Compound	Space group	Case	Functional	Remark	Result	expt.
Na2Mn2AsSb	P4mm	-	SevenNet-l3i5 (machine-learned potential)	not the ground state; doubtful: it relaxed to a cell whose proportions differ from the given one's by over 8%	Voigt–Reuss–Hill shear modulus 12.23 GPa; aggregate Young's modulus Y (VRH) 28.98 GPa; single-crystal elastic constant C11 57.91 GPa; single-crystal elastic constant C12 4.63 GPa; single-crystal elastic constant C13 8.13 GPa; single-crystal elastic constant C33 12.42 GPa	-
CuBrI	P-4m2	S_{Br} defect, 1 in 8	PBE+D3(BJ)	-	lattice parameter along the a axis 3.803 Å; lattice parameter c 11.50 Å; average distance from the dopant site to its 2 nearest neighbors 2.159 Å; ΔV/V (per-atom volumes) -2.470 %	-
ZrWMo2Si4	Pmm2	Sc_{W} defect, 1 in 4	r2SCAN meta-GGA	-	lattice parameter along the a axis 3.195 Å; lattice parameter b 7.631 Å; lattice parameter c 5.188 Å; average distance from the dopant site to its 6 nearest neighbors 2.686 Å; ΔV/V (per-atom volumes) 0.886 %	-
NbW2MoSe8	Pmm2	Cl_{Se} defect (next to 2 Mo and 1 W), 1 in 16	r2SCAN meta-GGA	doubtful: the average over energy may be far from the value at the Fermi level itself, and can even change the other way	near-Fermi-level density of states (DOS, window half-width ≈ 0.4 eV) 0.275 states/eV per atom	-
wurtzite gallium monophosphide	P63mc	Si_{Ga} defect, 1 in 18	GGA-PBEsol	-	lattice parameter along the a axis 3.835 Å; lattice parameter c 6.280 Å; average distance from the dopant site to its 4 nearest neighbors 2.281 Å; ΔV/V (per-atom volumes) -0.427 %	-
FeTi2O4	Fd-3m	-	GGA-PBEsol	-	net spin moment 0.4 μB/atom	-
MoReS2Te2	Cm	2D sheet, 2 layers	GGA-PBE	-	near-Fermi-level density of states (DOS, window half-width ≈ 0.2 eV) 0.428 states/eV per atom	-
InAlN2	Pmc21	(010) surface, 11.5 Å film	HSE06@PBE	-	calculated lowest direct bandgap 2.234 eV	Al0.5In0.5N (alloy, wurtzite, P63mc): optical gap = 2.56 eV (film, sputtered on sapphire, degenerate n-type 10^20-10^21 cm-3, Burstein-Moss shifted)
rock-salt cadmium(II) telluride	Fm-3m	-	GGA-PBEsol	doubtful	near-Fermi-level density of states (DOS, window half-width ≈ 0.4 eV) 0.366 states/eV per atom	-
tetragonal palladium difluoride	-	(001) slab, 8.7 Å film	GGA-PBEsol	-	γ_surf 0.6 J/m2	-
Mo3ReS7Te	P3m1	neutral F_{i} defect, 36-atom cell, from the pure elements	r²SCAN+D3(BJ)	-	E_f -2.2 eV	-
Pd2TeSe2S	-	sheet	GGA-PBE	-	⟨dNN⟩ 2.394 Å; thickness between the outermost atoms 1.801 Å; lattice parameter along the a axis 5.735 Å; lattice parameter b 5.920 Å; avg. distance from Se to its 3 NNs 2.462 Å; avg. distance from S to its 3 NNs 2.339 Å	-